Computed values

When Zr3AlC2 MAX phase [P63/mmc] is calculated with r2SCAN meta-GGA, the E_form is -0.9 eV/atom.